Sn5Si4Ge (Cm) was studied in optB88-vdW (remark: doubtful: it includes the strain energy of another functional's geometry), where its mixing energy relative to SnGe and SnSi in the Cm structure equals 11.10 meV/atom.